DFT results

Zr-Au-In compound ZrAuIn (space group Cmcm) by rSCAN (remark: doubtful: it includes the strain energy of another functional's geometry) → formation energy -0.5 eV/atom